Simulation summary

According to vdW-DF2, a Cd-on-Al substitution (Cd(Al)) in AlBN2 [Cm] (with 25% cadmium) has a theoretical widest gap near the Fermi level of 2.330 eV and a theoretical gap between filled and empty levels of 0.000 eV.

According to PBEsol, Fe3Co2Ir2In [Pmmm] has a density of states within about 0.4 eV of the Fermi level of 0.782 states/eV per atom, a spin polarisation near the Fermi level of -48.20 %, a largest spin moment on one atom of 2.901 μB and an energy of mixing from Fe3Ir4In and Fe3Co4In in the Pmmm structure of -7.689 meV/atom.

At the PBE level, the (110) surface of zinc-blende AlAs [F-43m] (10.1 Å film) shows a theoretical smallest direct gap of 1.311 eV. Experiment gives bulk AlAs (zincblende, F-43m) a smallest direct gap of 3.14 eV (300 K, transmission).

According to r2SCAN, HP3-SiS2 (110) (7.8 Å thick) has a surface energy of 0.67 J/m2.